Simulation summary

Calculations on Rb2TlYF6 (P21/c, no. 14) with r²SCAN yield a NN Y–F separation of 2.17 Å, a NN Tl–F separation of 2.70 Å and a NN Rb–F separation of 2.79 Å.

With r²SCAN+U, we obtain for BaEr2CoO5 (Pnma, no. 62) a NN Co–O separation of 2.00 Å, a NN Er–O separation of 2.27 Å and a NN Ba–O separation of 2.70 Å.

Calculations on Ba2IrN (I-42d, no. 122) with r²SCAN+rVV10 yield a NN Ir–N separation of 1.89 Å and a NN Ba–N separation of 2.89 Å.

With r²SCAN, we obtain for NiPt5Cu4 (P4/mmm, no. 123) a NN Ni–Pt separation of 2.60 Å and a NN Pt–Cu separation of 2.64 Å.